DFT results

1. tetragonal FeCo$_{2}$ [#123], neutral Co-on-Fe antisite defect, 24-atom simulation cell, Fe-rich chemical potentials: SOGGA (remark: doubtful: it includes the strain energy of another functional's geometry) formation energy 0.30 eV
2. monoclinic La$_{6}$PSb$_{5}$ [#12]: PBEsol E$_{f}$ -1.29 eV atom⁻¹
3. tetragonal SrCoGa$_{5}$ [#123], Ge incorporated on the Ga sublattice (12-fold site), 1 out of 20: HSE06 substitution energy 0.01 eV
4. monoclinic LiH$_{3}$NI [#4], neutral H vacancy (site 3 of 3), 24 atoms per supercell, pure elements as reference: PBEsol+D3(BJ) (remark: doubtful: it includes the strain energy of another functional's geometry) formation energy 2.87 eV
5. rhombohedral LaAuSTe [#166], 2D form, 1-layer slab: LDA (VWN) density of states N(E) averaged over approximately E$_{F}$ ± 0.2 eV 0.036 states/eV per atom
6. YInO3 [P63cm], Si substituting for In, 1 in 6: PBEsol (remark: doubtful: the cell isn't fully relaxed) substitution energy -2.00 eV
7. Co5Se8 [I-4m2], neutral Se-on-Co antisite (4-fold site), 26-atom cell: mBEEF density of states N(E) averaged over approximately E$_{F}$ ± 0.4 eV 0.407 states/eV per atom
8. NbNi4 [Imma], (100) surface, 7.6 Å film: PBEsol density of states N(E) averaged over approximately E$_{F}$ ± 0.2 eV 1.014 states/eV per atom
9. tetragonal CaMg$_{4}$Ag$_{2}$(001) [#136], 6.8 Å slab: r2SCAN-L (remark: doubtful: it includes the strain energy of another functional's geometry) surface energy σ 0.81 J/m²
10. orthorhombic CsMnO4 [Pnma]: r2SCAN+rVV10 calculated minimum direct band gap 2.424 eV
11. tetragonal IrNi$_{4}$(110) [#87], 11.9 Å slab: r2SCAN magnetization M 0.76 μ_B/atom
12. monoclinic ordered TlCl$_{0.6}$Br$_{0.4}$(010) [#12], 4.4 Å slab: HSE06 electron affinity 1.78 eV
13. tetragonal RuIrO$_{4}$(110) [#109], 4.5 Å slab: HSE06 calculated band gap 0.00 eV
14. cubic Y$_{2}$ZnAl(110) [#225], 5.0 Å slab: mBEEF density of states N(E) averaged over approximately E$_{F}$ ± 0.2 eV 0.942 states/eV per atom
15. monoclinic Ca$_{4}$Ir$_{2}$Rh$_{2}$AlGa [#5]: r2SCAN mean Ga–neighbor distance (4 nearest neighbors) 2.519 Å, mean Al–neighbor distance (4 nearest neighbors) 2.495 Å
16. tetragonal Ag$_{3}$PSe$_{4}$ [#121]: r2SCAN average volume per atom 25.1 Å³/atom
17. tetragonal ordered Ge$_{0.25}$Si$_{0.75}$ [#115], Co incorporated on the Si sublattice (site 3 of 4), 1 out of 24: r2SCAN+rVV10 substitution energy 1.85 eV
18. monoclinic MgBrAt [#12]: rVV10 G$_{Hill}$ 8.82 GPa, VRH Young's modulus 23.11 GPa, Poisson's ratio (Hill) 0.310
19. orthorhombic PdAl$_{3}$ [#62], neutral Pd vacancy, 32-atom simulation cell, Pd-rich chemical potentials: AM05 (remark: doubtful: it includes the strain energy of another functional's geometry) formation energy 2.72 eV
20. monoclinic AcHO$_{2}$(100) [#11], 4.3 Å slab: r2SCAN+D3(BJ)-ATM calculated minimum direct band gap 3.660 eV
21. tetragonal CaYS$_{2}$(110) [#123], 5.5 Å slab: r2SCAN (remark: doubtful) vacuum work function 2.04 eV
22. orthorhombic Ga$_{7}$P$_{4}$As$_{3}$ [#44], Pb incorporated on the Ga sublattice (next to 3 As and 1 P), 1 out of 14: WC (remark: doubtful: it includes the strain energy of another functional's geometry) substitution energy 2.05 eV
23. monoclinic Ta$_{5}$Mo [#12]: LDA density of states N(E) averaged over approximately E$_{F}$ ± 0.2 eV 1.135 states/eV per atom
24. BaPd2InAl [P4/nmm], (100) surface, 4.6 Å film: WC (remark: doubtful: it includes the strain energy of another functional's geometry) surface energy σ 0.88 J/m²